1. zinc-blende GaP (space group F-43m), Asᵢ defect, net charge -1 e: r²SCAN nearest-neighbor As–P distance 2.24 Å, As–P stretching force constant for the nearest P atom 11.6 eV/Å², nearest-neighbor As–Ga distance 2.33 Å, As–Ga stretching force constant for the nearest Ga atom 9.6 eV/Å², distance between As and its 2nd closest neighboring Ga atom 2.37 Å, As–Ga stretching force constant for the 2nd nearest Ga atom 8.2 eV/Å²